We ran PBEsol on ordered Sr₀.₂₅Ca₀.₇₅O [Pm3̄m, #221] (+2% biaxial strain in the (001) plane) and found that its lowest optical phonon at the zone centre (negative if imaginary) is 132.8 cm⁻¹, its mean electronic relative permittivity is 3.862, its long-wavelength refractive index (mean over directions) is 1.965 and its birefringence (extraordinary less ordinary index) is 0.007.